{"compound": "Se3S", "space_group": "P1", "method": "OFR2", "remark": "doubtful: it includes the strain energy of another functional's geometry", "mixing energy relative to S and Se in the C2221 structure [meV/atom]": 16.63}